r²SCAN run on WO3 (space group P2_1/c, No. 14), point defect Pd_W (remark: the spin is unsure) finished: local moment on the Pd atom (charge -3, in its PAW sphere) = 0.62 μB